First-principles data

An O atom (neighbours Zn at 2.00 Å (which has 4 O), Zn at 2.01 Å (5 O), In at 2.17 Å (5 O), Zn at 2.20 Å (5 O)) in a-InZnO (In:Zn = 1:3) (quenched structure 2, no defects, broadening of 1 eV, energy axis shifted so the ZnO peak matches experiment) was studied in r²SCAN with half a core hole (remark: such values missed their lab check; a learned potential made the glass), where its onset of the O K-edge absorption (where the cross-section reaches 0.25 Mb) equals 531.24 eV, its centroid of the O K-edge absorption (over 528 to 548 eV) equals 538.29 eV, its peak energy of the O K-edge absorption (1st of 3 peaks) equals 533.8 eV, its peak energy of the O K-edge absorption (2nd of 3 peaks) equals 536.5 eV and its peak energy of the O K-edge absorption (3rd of 3 peaks) equals 546.8 eV.

Within RPBE//rev-vdW-DF2, the step WCl5* + H* → WCl4* + HCl* on the Si-terminated (112) facet of the tetragonal phase of WSi2 (remark: close to its periodic image, so may depend on the cell's size; only an estimate, as no saddle converged; a reactant or product has no intact minimum) is found to have an activation barrier from the separately adsorbed reactants of 2.28 eV.

Intact adsorbed BCl3 on am-Al2O3 with a surface OH concentration of 7.2 per nm² (areal coverage of 0.90 per square nanometer) was studied in r²SCAN on r²SCAN+rVV10 geometries (remark: one small patch, and a learned potential made the glass; the surface is metastable, as it has a lower form; a bond of the surface opens), where its shift of the vacuum level by the adsorbate (relative to the adsorbate-free surface) equals 0.83 eV.

Within r²SCAN-D4/SMD//B3LYP-D4, the silicon nitride wet-etch step in which water, aided by H3PO4, cleaves the Si–N bond of Si(OH)2-NH in the ring cluster model Si(OH)2NH(SiH2NH)2 in aqueous solution (+3 explicit H2O, 1 M etchant, associative route, 2nd alternative to the lowest route found) (remark: this method missed its lab check; ωB97M-V's Si-N barriers are far below those from measured etch rates) is found to have a Gibbs energy barrier at 25 °C (largest rise from the reactants or any minimum reached first) of 40.7 kJ/mol.

Zr5Pb3Sn in #193 was studied in r2SCAN, where its lattice constant a equals 8.928 Å and its lattice constant c equals 6.015 Å.

a free-standing (101) film of 6 cation layers cut from tetragonal (P42/nmc) HfO2 (indexed on a 3.6 × 3.6 × 5.2 Å cell, bare, doped with 1 Al for Hf and 1 interstitial H per 45 Å² cell, dopants in the outermost cation layer) was studied in r²SCAN on r²SCAN+rVV10 geometries (remark: the same calculation in r2SCAN+rVV10 missed its lab check; includes the doped film's leaving its phase; the doped film is only metastable with the dopants in the middle), where its segregation energy from the film's middle (negative if favorable) equals -2.396 eV per Al.

Within ωB97M-V/SMD//B3LYP-D4 with 12 explicit outer waters, [Ag(C3H4N2)(H2O)2]+ in water (trigonal planar, singlet, ligand bound by 1 ring N, protonated at ring N; ligand, in any protonation state: pyrazole) is found to have a total intrinsic atomic orbital charge on the outer waters of 0.25 e.

Within one-shot HSE06 on r²SCAN+rVV10 orbitals and geometries, a free-standing (110) film of 8 cation layers cut from monoclinic (P21/c) HfO2 (with 1 × (O added as a peroxide) on each face per 38 Å² cell) (remark: this method missed its lab check; the k-mesh can miss a band edge) is found to have an ionisation energy (from the bulk band edge, mean of both faces) of 7.36 eV.

Within harmonic transition-state theory on rev-vdW-DF2, CH3NH2(ads) → CH3NH(ads) + H(ads) on Al-terminated Al3Ta(110) (remark: this method missed its lab check on barriers) is found to have a log10 of the forward rate constant in s⁻¹ (200 °C) of 3.0, a log10 of the forward rate constant in s⁻¹ (300 °C) of 4.8, a log10 of the forward rate constant in s⁻¹ (400 °C) of 6.1 and a log10 of the reaction probability per collision from the gas (300 °C) of -2.8.

Within transition-state theory on ωB97M-V//r²SCAN+rVV10, the reaction O-H* + BBr3 → O-BBr2* + HBr (first ligand exchange) on α-cristobalite SiO2(101) with 4.9 single silanols per nm² (1.63 nm² cell) (remark: r2SCAN+rVV10 missed its lab check on barriers) is found to have a log10 of the rate of crossing the barrier in s⁻¹ (from the gas at 1 Torr, per free site, 300 °C) of 4.1, a log10 of the rate of crossing the barrier in s⁻¹ (from the gas at 1 Torr, per free site, 400 °C) of 3.5, a log10 of the rate constant of crossing the barrier in s⁻¹ (from the adsorbed state, 100 °C) of 8.3, a log10 of the rate constant of crossing the barrier in s⁻¹ (from the adsorbed state, 200 °C) of 9.1, a log10 of the rate constant of crossing the barrier in s⁻¹ (from the adsorbed state, 300 °C) of 9.7 and a log10 of the rate constant of crossing the barrier in s⁻¹ (from the adsorbed state, 400 °C) of 10.1.

Within TASK on r²SCAN geometries, R3m InGaZnO4 with 25% of the Zn atoms replaced by Sb (3.1×10²¹ cm⁻³) (periodically doped crystal, Ga and Zn segregated by layer, neutral dopants in a Cs configuration, cell held at the pristine r2SCAN size and shape, no spin-orbit interaction) (remark: not checked against measurements; its carriers are neither clearly free nor bound; the valence band edge is ill-defined) is found to have a calculated mean energy of the impurity band in the gap (above the valence band edge) of 1.31 eV, a calculated bottom of the impurity band in the gap (above the valence band edge) of 0.62 eV, a calculated top of the impurity band in the gap (above the valence band edge) of 1.58 eV, a filling of the impurity band in the gap of 100 %, a share on Sb of the impurity band in the gap of 31 % and a share on Sb's neighbors of the impurity band in the gap of 52 %.

An inhibitor layer of bis(dimethylamino)dimethylsilane (bound by SiMe2(NMe2)2 + H* → SiC4H12N* + C2H7N) on disordered RuO2 layer on Ru(0001), with 3.8 OH per nm² (a model of ruthenium's native oxide) (1.57 nm² cell) was studied in r²SCAN+rVV10 (remark: this method missed its lab check on layers' densities and losses; its electronic state is in doubt; one patch of a glass that a learned potential made), where its saturation coverage (until sites run out or further molecules gain over 1.3 eV less than the first) equals 1.9 molecules per nm².